We ran DFT-r2SCAN on a (001)-oriented Cu2ZnSiTeS3 surface (Cm) and found that its surface energy σ is 0.42 J m⁻².
When a (103) slab of magnesium beryllium telluride MgBeTe2 (I-42d) is calculated with r²SCAN+rVV10, the surface energy σ is 0.61 J m⁻².
We ran DFT-r2SCAN on the (103) surface of defect chalcopyrite CdGa2Te4 (I-4) and found that its surface energy σ is 0.38 J m⁻².
We ran DFT-r2SCAN on a (10-1) slab of aluminum boride Al23B50 (P-1) and found that its surface energy σ is 1.92 J m⁻².
We ran DFT-r2SCAN on a (11-22) slab of YRh5 intermetallic (P6/mmm) and found that its surface energy σ is 2.04 J m⁻².
When a (11-20) slab of ScPd4Al3 intermetallic (R-3m) is calculated with DFT-r2SCAN, the surface energy σ is 1.30 J m⁻².
When the (210) surface of Mn8Rh (I4/mmm) is calculated with DFT-r2SCAN, the surface energy σ is 1.75 J m⁻².
We ran DFT-r2SCAN on a (010) slab of magnesium cobalt boride Mg2Co5B4 (Pbam) and found that its surface energy σ is 1.85 J m⁻².
We ran DFT-r2SCAN on the (0001) surface of Ra3CdO4 (R-3c) (remark: may be polar) and found that its surface energy σ is 0.54 J m⁻².
When a (001)-oriented NdCd4O(BO3)3 surface (Cm) is calculated with DFT-r2SCAN, the surface energy σ is 0.90 J m⁻².
We ran DFT-r2SCAN on the (010) surface of wolframite-type ScTaO4 (P2/c) and found that its surface energy σ is 1.04 J m⁻².
When a (011) slab of ZrTaOs intermetallic (Imma) is calculated with DFT-r2SCAN, the surface energy σ is 2.82 J m⁻².